{"compound": "H2 adsorbed on bare bixbyite-structured In2O3(111)", "system": "molecularly adsorbed at 0.56 per nm²", "method": "r2SCAN+rVV10", "shortest adsorbate-surface H(ads)···In(surf) contact (non-bonded) [Å]": 2.85, "largest H-H bond length change, adsorbed minus free molecule [Å]": 0.009}